β-Si3N4(0001) (NH2: 6.0/nm², NH: 6.0/nm²), reaction Si-N-H* + Si2Cl6 → Si-N-Si(SiCl3)Cl2* + HCl (next cycle's ligand exchange; following N-H* + SiCl4 → N-SiCl3* + HCl and then N-SiCl3* + NH3 → N-SiCl2(NH2)* + HCl and then N-SiCl2(NH2)* + NH3 → N-SiCl(NH2)2* + HCl and then N-SiCl(NH2)2* + NH3 → N-Si(NH2)3* + HCl; the grafted Si is bonded to one NH of the surface; SiCl3 = trichlorosilyl), lateral cell size 1.50 nm² / transition-state theory on rev-vdW-DF2//r²SCAN+rVV10 (remark: r2SCAN+rVV10 missed its lab check on barriers; the products lie above the transition state) / lg(k/s⁻¹) for passage over the barrier from the adsorbed state at 100 °C: 10.8 / lg(k/s⁻¹) for passage over the barrier from the adsorbed state at 200 °C: 11.4 / lg(k/s⁻¹) for passage over the barrier from the adsorbed state at 300 °C: 11.8 / lg(k/s⁻¹) for passage over the barrier from the adsorbed state at 400 °C: 12.2
amorphous SiO2 with 4.1 OH per nm², reaction O-H* + O-Sn(OMe)3* → (O)2Sn(OMe)2* + MeOH (later ligand exchange; following O-H* + Sn(OMe)4 → O-Sn(OMe)3* + MeOH; the grafted Sn is bonded to one O and one OH of the surface), 1.45 nm² cell / transition-state theory on HSE06-D3(BJ)//r²SCAN+rVV10 with a ωB97M-V cluster correction (remark: r2SCAN+rVV10 missed its lab check on barriers; one patch of a glass that a learned potential made; the products lie above the transition state) / lg(k/s⁻¹) for passage through the transition state at 100 °C: 4.8 / lg(k/s⁻¹) for passage through the transition state at 200 °C: 6.5 / lg(k/s⁻¹) for passage through the transition state at 300 °C: 7.6 / lg(k/s⁻¹) for passage through the transition state at 400 °C: 8.3
Ge(100)-(2×1), with one OH and one H on each dimer, and every OH on the same side of the row, reaction O-H* + Ti(NMe2)4 → O-Ti(NMe2)3* + HNMe2 (first ligand exchange), 1.28 nm² cell / transition-state theory on HSE06-D3(BJ)//r²SCAN+rVV10 (remark: r2SCAN+rVV10 missed its lab check on barriers; a lower path may exist) / common logarithm of the rate constant in s⁻¹ for the adsorbed reactant to cross the barrier at 100 °C: 11.7 / common logarithm of the rate constant in s⁻¹ for the adsorbed reactant to cross the barrier at 200 °C: 11.9 / common logarithm of the rate constant in s⁻¹ for the adsorbed reactant to cross the barrier at 300 °C: 12.0 / common logarithm of the rate constant in s⁻¹ for the adsorbed reactant to cross the barrier at 400 °C: 12.1
hydroxylated bixbyite In2O3(111), OH_br density = 3.4 nm⁻² (br = bridging), reaction O-InMe2* + O3 → O-InMe(OOOMe)* (oxidant's insertion; following O-H* + InMe3 → O-InMe2* + CH4; the grafted In is bonded to one O and one OH of the surface), lateral cell area of 1.78 nm² / transition-state theory on HSE06-D3(BJ)//r²SCAN+rVV10 (remark: not checked against measurements; a barrierless path may exist; one determinant describes ozone poorly; the saddle may be that of another motion; the surface has already gained unpaired spins) / common logarithm of the rate constant in s⁻¹ for the adsorbed reactant to cross the barrier at 100 °C: 10.7 / common logarithm of the rate constant in s⁻¹ for the adsorbed reactant to cross the barrier at 200 °C: 11.1 / common logarithm of the rate constant in s⁻¹ for the adsorbed reactant to cross the barrier at 300 °C: 11.4 / common logarithm of the rate constant in s⁻¹ for the adsorbed reactant to cross the barrier at 400 °C: 11.5
pristine wurtzite ZnO(10-10), ligand transfer O* + POCl3 → O-POCl2* + Cl*, which hands Cl to a top Zn atom (originally bonded to 3 O), A = 1.34 nm² per surface cell / transition-state theory on ωB97M-V//r²SCAN+rVV10 (remark: not checked against measurements) / lg(k/s⁻¹) at 150 °C, reactant already adsorbed: 9.7 / lg(k/s⁻¹) at 250 °C, reactant already adsorbed: 10.2 / lg(k/s⁻¹) at 350 °C, reactant already adsorbed: 10.4
otherwise uncovered (10-10) GaN at a lateral lattice strain of −1.5%, reaction CH3* + H* → CH4(g) (recombinative desorption) at two bonded surface atoms (Ga-CH3 and N-H), lateral cell area of 1.28 nm² / transition-state theory on ωB97M-V//r²SCAN+rVV10 (remark: r2SCAN+rVV10 missed its lab check on barriers) / log10[k(700 °C)/s⁻¹]: 0.2 / log10[k(900 °C)/s⁻¹]: 2.4 / log10[k(1100 °C)/s⁻¹]: 4.0
bare InAs(110), reaction TiCl4 → TiCl3* + Cl* (dissociative adsorption), 1.57 nm² cell / transition-state theory on HSE06-D3(BJ)//r²SCAN+rVV10 (remark: r2SCAN+rVV10 missed its lab check on barriers) / common logarithm of the rate constant in s⁻¹ for the adsorbed reactant to cross the barrier at 100 °C: 10.1 / common logarithm of the rate constant in s⁻¹ for the adsorbed reactant to cross the barrier at 200 °C: 10.6 / common logarithm of the rate constant in s⁻¹ for the adsorbed reactant to cross the barrier at 300 °C: 11.0 / common logarithm of the rate constant in s⁻¹ for the adsorbed reactant to cross the barrier at 400 °C: 11.3
hydroxylated α-Al2O3(0001) slab carrying 15.3 bridging OH groups per square nanometre, reaction O-GaEt2* + H2O → O-GaEt(OH)* + C2H6 (co-reactant's ligand exchange; following O-H* + GaEt3 → O-GaEt2* + C2H6; the grafted Ga is bonded to one O and one OH of the surface), lateral cell size 1.37 nm² / transition-state theory on HSE06-D3(BJ)//r²SCAN+rVV10 (remark: r2SCAN+rVV10 missed its lab check on barriers) / lg(k/s⁻¹) for passage over the barrier from the adsorbed state at 300 °C: 4.2 / lg(k/s⁻¹) for passage over the barrier from the adsorbed state at 400 °C: 5.6
2×1-reconstructed Si(001), otherwise H-terminated, reaction Si3H8(g) → Si3H7* + H* (dissociative adsorption) at neighbouring atoms of two dimers in one row (bare Si and bare Si), lateral cell area of 2.36 nm² / transition-state theory on rev-vdW-DF2//r²SCAN+rVV10 (remark: r2SCAN+rVV10 missed its lab check on barriers) / common logarithm of the rate constant in s⁻¹ for the adsorbed reactant to cross the barrier at 1000 °C: 12.0
otherwise hydrogen-terminated diamond(111), reaction PH3(g) → PH2* + H* (dissociative adsorption) at two neighbouring top atoms (bare C and bare C), lateral cell area of 0.88 nm² / transition-state theory on ωB97M-V//r²SCAN+rVV10 (remark: r2SCAN+rVV10 missed its lab check on barriers; a spin crossing wasn't calculated; its electronic state is in doubt) / common logarithm of the rate constant in s⁻¹ for the adsorbed reactant to cross the barrier at 700 °C: 11.4
otherwise clean InP(110) surface, reaction H* + H* → H2(g) (recombinative desorption) at two bonded surface atoms (In-H and P-H), lateral cell area of 1.47 nm² / transition-state theory on RPBE//r²SCAN+rVV10 (remark: r2SCAN+rVV10 missed its lab check on barriers; a higher saddle may lie on the way) / log10[k(400 °C)/s⁻¹]: 2.0 / log10[k(550 °C)/s⁻¹]: 4.0 / log10[k(700 °C)/s⁻¹]: 5.4
HfF4(-111), ligand transfer F* + AlCl(CH3)2 → Cl* + AlF(CH3)2, which hands Cl to a top Hf atom (originally bonded to 6 F), A = 1.78 nm² per surface cell / transition-state theory on rev-vdW-DF2//r²SCAN+rVV10 (remark: r2SCAN+rVV10 missed its lab check on barriers; a higher saddle may lie on the way; a lower path may exist; the products lie above the transition state) / lg(k/s⁻¹) at 150 °C, reactant already adsorbed: 10.0 / lg(k/s⁻¹) at 250 °C, reactant already adsorbed: 10.4 / lg(k/s⁻¹) at 350 °C, reactant already adsorbed: 10.7
bare (110)-oriented rutile SnO2 surface, etch step *OH + *OH → *O + H2O(g) (H2O forming from OH and a neighbouring OH; once the site has reacted with 2 HCl), 1.29 nm² slab model / transition-state theory on rev-vdW-DF2//r²SCAN+rVV10 (remark: not checked against measurements; sensitive to the slab's thickness; the initial surface may have a lower form; the products lie above the transition state) / barrier-crossing rate constant at 25 °C, expressed as log10(k/s⁻¹): -21.0 / barrier-crossing rate constant at 250 °C, expressed as log10(k/s⁻¹): -6.1 / barrier-crossing rate constant at 600 °C, expressed as log10(k/s⁻¹): 1.8
hydroxylated hexagonal La2O3(0001), with 10.0 OH per nm², reaction O-H* + LaCp3 → O-La(C5H5)2* + CpH (first ligand exchange), 1.20 nm² cell / transition-state theory on r²SCAN+rVV10 (remark: this method missed its lab check on barriers; a barrierless path may exist; a higher saddle may lie on the way; the products lie above the transition state) / common logarithm of the rate constant in s⁻¹ for the adsorbed reactant to cross the barrier at 100 °C: 4.5 / common logarithm of the rate constant in s⁻¹ for the adsorbed reactant to cross the barrier at 200 °C: 6.2 / common logarithm of the rate constant in s⁻¹ for the adsorbed reactant to cross the barrier at 300 °C: 7.2 / common logarithm of the rate constant in s⁻¹ for the adsorbed reactant to cross the barrier at 400 °C: 8.0
Si(001)-(2×1), otherwise clean, 1 subsurface Ge atom under the site, reaction SiH3* → SiH2* + H* (decomposition of an adsorbed fragment; the group's H moves to a surface Si atom that is three or more bonds from its site) at the two atoms of one dimer (Si-SiH3 and Si-H), lateral cell area of 2.36 nm² / transition-state theory on RPBE//r²SCAN+rVV10 (remark: r2SCAN+rVV10 missed its lab check on barriers; a bare dimer is flat rather than buckled in some state; a spin crossing wasn't calculated; a structure isn't fully relaxed) / log10[k(400 °C)/s⁻¹]: 4.5 / log10[k(600 °C)/s⁻¹]: 6.4 / log10[k(800 °C)/s⁻¹]: 7.5 / log10[k(1000 °C)/s⁻¹]: 8.4
otherwise clean GaAs(110) surface, reaction SiH3* → SiH2* + H* (decomposition of an adsorbed fragment; the group's H moves to a surface Ga atom that is two bonds from its site, and its Si atom bonds to a surface As atom that is three or more bonds from its site) at two bonded surface atoms (Ga-SiH3 and As-H), lateral cell area of 1.35 nm² / transition-state theory on ωB97M-V//r²SCAN+rVV10 (remark: r2SCAN+rVV10 missed its lab check on barriers) / log10[k(400 °C)/s⁻¹]: 2.2 / log10[k(550 °C)/s⁻¹]: 4.0 / log10[k(700 °C)/s⁻¹]: 5.2
amorphous HfO2 with 6.7 F per nm², ligand transfer F* + GaCl3 → Cl* + GaFCl2, which hands Cl to a top Hf atom (originally bonded to 5 F and 1 O), 1.19 nm² cell / transition-state theory on r²SCAN+rVV10 (remark: this method missed its lab check on barriers; a higher saddle may lie on the way; a lower path may exist; one patch of a glass that a learned potential made; the barrier may be largely the molecule's release from another site; the products lie above the transition state; the surface is metastable, as it has a lower form) / lg(k/s⁻¹) at 150 °C, reactant already adsorbed: 4.1 / lg(k/s⁻¹) at 250 °C, reactant already adsorbed: 5.6 / lg(k/s⁻¹) at 350 °C, reactant already adsorbed: 6.6